Simulation summary

Calculations on Ni$_2$CuIn (100) [I4/mmm, No. 139] (5.8 Å thick film) with optB88-vdW yield a vacuum work function of 4.44 eV.
With PBEsol, we obtain for WSi$_2$C$_3$ (100) [Imm2, No. 44] (6.1 Å thick film) a vacuum work function of 4.78 eV.
With HSE06, we obtain for Nb$_4$NiInC$_2$ (11$\bar{2}$0) [P$\bar{6}$m2, No. 187] (6.2 Å thick film) a vacuum work function of 3.51 eV.
Calculations on Ti$_2$CO (110) [I4$_1$/amd, No. 141] (4.5 Å thick film) with PBEsol yield a vacuum work function of 3.34 eV.
Calculations on a free-standing 2D crystal of Nb$_2$Te [P4/nmm, No. 129] (2L) with r2SCAN+D3(BJ) yield a vacuum work function of 3.84 eV.
Calculations on B20 PdAl (110) (3.4 Å thick film) with HSE06 yield a vacuum work function of 4.41 eV.
Calculations on the (11-20) surface of TaCrB4 [P6/mmm] (4.6 Å film) with r²SCAN yield a vacuum work function of 5.17 eV.
Calculations on a thin film exposing the (10$\bar{1}$0) face of Nb$_2$IrAl$_3$ (thickness ≈ 9 Å, indices referred to the ordered cell, Co substituted for the outermost Al) with HSE06 (remark: doubtful) yield a vacuum work function of 3.97 eV.
Calculations on TiPdSi (010) [Pnma, No. 62] (3.7 Å thick film) with HISS+SOC yield a vacuum work function of 4.61 eV.
Calculations on Y$_4$Sc$_3$ (100) [I4/mmm, No. 139] (8.5 Å thick film) with r²SCAN yield a vacuum work function of 3.12 eV.
With HSE06, we obtain for Co$_5$CuGa$_4$ (110) [P4/mmm, No. 123] (8.0 Å thick film) (remark: doubtful) a vacuum work function of 4.29 eV.
With PBEsol, we obtain for a (100) film of Mn2Ga5 (about 9 Å thick, with Sn for the outermost Ga) a vacuum work function of 4.19 eV.
With r²SCAN, we obtain for La$_3$Ni$_2$Si$_3$ (001) [Cmcm, No. 63] (7.6 Å thick film) a vacuum work function of 3.77 eV.
With AM05, we obtain for Ti$_3$In (110) [Fm$\bar{3}$m, No. 225] (4.6 Å thick film) (remark: doubtful: the cells may differ in a second way, such as a distortion that only some of them made, so their differences needn't come from the stated change) a vacuum work function of 3.54 eV.
Calculations on the (110) surface of MnPd4 [I4/m] (4.3 Å film) with PBEsol (remark: not the ground state) yield a vacuum work function of 4.89 eV.
With HSE03, we obtain for the (11-20) surface of RhCoCu2Al6 [P3m1] (6.1 Å film) a vacuum work function of 4.62 eV.